{"compound": "an antiparallel bilayer of CdCl2 on ZrSe2 midway between AbC AcB and AbC BaC stacking", "system": "sites lettered from the bottom, anions in capitals, strained to a common lattice", "method": "r2SCAN+rVV10", "remark": "not checked against measurements", "energy measured from that of the AbC AcB stacking sequence [meV per unit cell]": 17.49, "vdW gap d_vdW (atomic plane to atomic plane) [Å]": 3.215, "electrostatic potential of the top vacuum region relative to the bottom one [mV]": 56.4}
{"compound": "AP-stacked CdI₂-type ZnBr₂-on-SnS₂ bilayer in the AbC BaC registry", "system": "stacking notation starts at the bottom, capitals mark anions, common in-plane lattice imposed on the layers", "method": "r2SCAN+rVV10", "remark": "not checked against measurements", "energy measured from that of the AbC AcB stacking sequence [meV per unit cell]": 0.73, "vdW gap d_vdW (atomic plane to atomic plane) [Å]": 3.204, "electrostatic potential of the top vacuum region relative to the bottom one [mV]": 93.1, "interlayer shear mode frequency in the rigid-layer approximation [1/cm]": 15.3, "interlayer breathing mode of rigid layers [1/cm]": 30.2, "sheet density of electrons donated by the lower layer to the upper layer [×10¹² cm⁻²]": -2.68}
{"compound": "bilayer of BiTeBr (Br-Bi-Te from the bottom) on BiTeBr (Te-Bi-Br from the bottom) midway between AbC AcB and AbC BaC stacking", "system": "stacking order: bottom → top, anions: uppercase", "method": "rev-vdW-DF2", "remark": "not checked against measurements; sensitive to the choice of valence shells", "energy measured from that of the AbC AcB stacking sequence [meV per unit cell]": 18.99, "vdW gap d_vdW (atomic plane to atomic plane) [Å]": 3.103}
{"compound": "SnSSe (S-Sn-Se from the bottom) on SnS₂ bilayer midway between AbC AcB and AbC BaC stacking", "system": "stacking notation starts at the bottom, capitals mark anions, common in-plane lattice imposed on the layers", "method": "optB86b-vdW", "remark": "not checked against measurements; sensitive to the choice of valence shells", "energy measured from that of the AbC AcB stacking sequence [meV per unit cell]": 18.08, "vdW gap d_vdW (atomic plane to atomic plane) [Å]": 3.062}